Task: estimate the r2SCAN on rescaled PBEsol geometries result for cleavage through a sheet of As on Fe sites in the (100) plane of Fe (Im-3m) (3.22 As per nm² or 1 per 4 primitive cells of the plane, neutral cell, cut between atomic planes 1.39 Å apart) (remark: not checked against measurements).
Answer: change in rigid work of separation per As atom relative to the pure crystal -1.20 eV, maximum traction under rigid separation (estimated at the PBEsol peak-traction opening) 28.1 GPa and relative change in peak traction with respect to the pure crystal, estimated at the PBEsol peak opening -12.9 %